Task: estimate the r2SCAN meta-GGA result for the Sb(Sn) defect in Sc2Pd2Sn [P4/mbm, No. 127] (1 out of 6).
Answer: density of states within about 0.4 eV of the Fermi energy 0.528 states/eV per atom

Q: What does HSE06 hybrid DFT give for CsRb3Ag2PAs [Pm, No. 6]?
A: The ΔHf is -0.4 eV per atom.

Q: What does HSE06 hybrid DFT give for the Ag(Mo) defect in TiWMo2Si8 [P4/mmm, No. 123] (1 out of 8)?
A: The density of states within about 0.4 eV of the Fermi energy is 0.191 states/eV per atom.

Q: What does HSE06 hybrid DFT give for a (11-20)-oriented BaAgSi surface [P63/mmc, No. 194] (6.6 Å thick film)?
A: The work function Φ is 2.9 eV.

Q: What does DFT (PBEsol) give for Zr3Pt3AlGa2 [Amm2, No. 38]?
A: The density of states within about 0.4 eV of the Fermi energy is 0.386 states/eV per atom.

Task: estimate the DFT (PBEsol) result for NiAuSnBi [P3m1] (remark: without LO-TO splitting).
Answer: top zone-centre optical mode 202 cm-1

Task: estimate the r2SCAN meta-GGA result for a sheet of Zr2NbTe6 [C2/m] (1 layer).
Answer: density of states within about 0.2 eV of the Fermi energy 0.483 states/eV per atom

Q: What does r2SCAN meta-GGA give for the P(O) defect in Zr6NO [P-31c, No. 163] (1 out of 4)?
A: The cell parameter a is 5.699 Å, the lattice constant c is 10.64 Å, the avg. dopant–NN distance (6 neighbors) is 2.503 Å and the relative change in volume per atom is 3.170 %.